Within r2SCAN, (V_N + F) near the interface of GaN(0001) with overlying Al2O3 (4.1 Å into the GaN from interface 1, the Ga face, (0001), of GaN against Al2O3) (remark: one site in one model; not checked against measurements) is found to have an energy released on binding a free F atom, with the defect in charge state +2 both before and after of 6.48 eV, an energy released on binding a free F atom, with the defect in charge state +1 both before and after of 4.25 eV, an energy released on binding a free F atom, with the defect in charge state 0 both before and after of 4.70 eV, a F BE w.r.t. isolated atom (Fermi level at GaN VB maximum, positive = bound) of 6.40 eV, a binding energy relative to an isolated F atom with the Fermi level at midgap of GaN (positive = bound) of 5.22 eV and an Eb vs. free F atom (EF = Ec of GaN, > 0 if bound) of 4.70 eV. A Cl atom (bonded to Ta; Cl-Ta 2.22 Å) of intact adsorbed TaCl5 on bare β-Si3N4 (0001) surface (coverage 0.67 per nm²) was studied in PBEsol ΔSCF on r²SCAN+rVV10 geometries (remark: its lab check passed, but had no case like this; the surface is metastable, as it has a lower form; partly dissociated, with a bond stretched by over 18%; less sure, as electrons probably drifted into a level that the hole pulls down), where its Cl 2p3/2 BE (vs. E_vac of the adsorbate-free surface, one-point calibration to experiment) equals 205.41 eV.